A vacancy of Fe in bcc Fe [Im-3m] (in the lowest form on its migration path) was studied in RPBE, where its defect-induced change in total magnetic moment equals 0.2 Bohr magnetons.